First-principles data

Formula  System  Method  Remark  Lower bound on the orders of magnitude by which uptake is faster on Ru(0001) than on SiO2 at 150 °C  Lower bound on the orders of magnitude by which uptake is faster on Ru(0001) than on SiO2 at 250 °C  Upper bound for the uptake rate on Ru(0001) relative to that on SiO2, as log10, at 150 °C  Upper bound for the uptake rate on Ru(0001) relative to that on SiO2, as log10, at 250 °C
bare Ru(0001) versus amorphous SiO2 with 4.1 OH per nm²  initial uptake of tricarbonyl(trimethylenemethane)ruthenium after the inhibitor (dimethylamino)trimethylsilane (100 Pa; a full layer wherever it stays), precursor at 10 Pa  transition-state theory on r2SCAN+rVV10 (no better than guessing on published processes)  this method missed its lab check on sticking probabilities; first steps on ideal surfaces, not a film's selectivity; one patch of a glass that a learned potential made; the limits are for a further step that takes 1 s or no time; the reference surface relaxed to a lower form; the slab has a lower form; this approach missed its lab check on selectivity; uptake on Ru(0001) is rough; uptake on SiO2 is rough  19.2  15.5  22.8  20.4